Calculated properties

r²SCAN ΔSCF predicts that the Ga–F complex (Ga_Al–F_O) in alpha-alumina (charge +1, atom: O with 3 Al at 1.88 to 1.98 Å and 1 Ga at 1.89 Å, 1.9 Å from the defect) (remark: such values missed their lab check) has an O 1s binding energy shift with respect to the pristine bulk of 0.65 eV, an initial-state term of ΔEB(O 1s) (defective minus perfect crystal) of 0.88 eV and a final-state term of the O 1s CLS (referenced to the defect-free bulk) of -0.23 eV.